First-principles data

Compound	Symmetry	System	Method	Remark	Relative energy vs. I$\bar{4}$ ordering [meV/atom]
Cu$_2$ZnGeTe$_4$	Ama2	-	HSE12s	doubtful: it includes the strain energy of another functional's geometry	90.90
K2Au4AsP	C2	C2 order	vdW-DF-cx	doubtful: it includes the strain energy of another functional's geometry	6.644